polar orthorhombic (Pca21) Hf0.75Zr0.25O2 with Sr on 6.25% of the cation sites and compensating vacancies on 3.12% of the O sites (stress-free, one quasi-random Hf23Zr7Sr2O62 cell) was studied in DFT-r2SCAN (remark: not checked against measurements), where its arithmetic mean of the Voigt and Reuss bulk moduli equals 196 GPa and its GH equals 99 GPa. Ta(NH2)F4* isomerization to Ta(HF)(NH)F3* on ε-TaN(10-11) (N termination) was studied in harmonic transition-state theory on rev-vdW-DF2 (remark: this method missed its lab check on barriers), where its log10 of the forward rate coefficient in s⁻¹ at 200 °C equals -2.6, its log10 of the forward rate coefficient in s⁻¹ at 300 °C equals 0.3, its log10 of the forward rate coefficient in s⁻¹ at 400 °C equals 2.3 and its log₁₀ of the backward rate constant kb (s⁻¹) at 300 °C equals 6.1. Within PBEsol at r2SCAN's lattice, the Si(C)-O(i) associate in 4H-CSi (4H polytype, charge 0, C1 symmetry, local vibrational mode: the highest of 3 found about its light atoms, an asymmetric Si-O-Si stretch) (remark: the structure changed as it relaxed) is found to have a harmonic wavenumber of 1144 cm⁻¹. The reaction Si-OH + H2 → Si-H + H2O of one molecule with one Si-OH bond in amorphous SiO2 with one OH group to six Si (modelled as Si36O75H6) (at one 1.62 Å bond picked as typical, with the attacked Si bonded to 4 O, and the leaving O to 1 H and 1 Si at an angle of 124° to the bond) was studied in transition-state theory on r2SCAN+rVV10 (remark: not checked against measurements; the glass is a bond-switching model; may be several orders of magnitude too high; no tunnelling or back reaction), where its common logarithm of the rate constant in s⁻¹ at T = 25 °C, given a molecule neighboring the bond equals -26.0 and its log10 per-bond rate (s⁻¹, equilibrated with 1 bar of gas, 25 °C) equals -32.7. Within r2SCAN with HSE06 band edges, vanadium replacing Si in low quartz (O2Si) (Δμi = 0 for all elements, relative to the elemental phases) (remark: not checked against measurements) is found to have a defect formation energy with EF halfway between the VBM and CBM of 2.15 eV and a most stable charge state with the Fermi level at midgap of 0.00 e. the gas-phase dissociative ionization e⁻ + SO(OH)2 → SO2(OH) + H⁺ + 2 e⁻ (parent molecule: sulfurous acid) was studied in ωB97M-V//ωB97X-D3(BJ) (remark: not checked against measurements), where its Eth (thermochemical, 0 K) equals 17.27 eV. Within DD-RSH-CAM, interstitial Pt in rutile SnO2 (space group P42/mnm) (remark: a lower state may be missing; spin-orbit coupling matters here, and is left out; less sure for a partly filled d or f shell; a charge may not be stable; the host's gap may be too wide; this method missed its lab check) is found to have a (4+/3+) transition level above the valence band of 2.41 eV, a (4+/3+) transition level below the conduction band of 1.73 eV, a (3+/2+) triple donor level above the valence band of 2.54 eV and a (3+/2+) triple donor level below the conduction band of 1.60 eV. Within rev-vdW-DF2, a single Ge adatom on Si(111), with one H on each top Si atom (remark: not checked against measurements; it has partly or wholly broken a bond of the surface) is found to have an energy change on adsorbing an isolated atom on the surface (negative if bound) of -2.025 eV.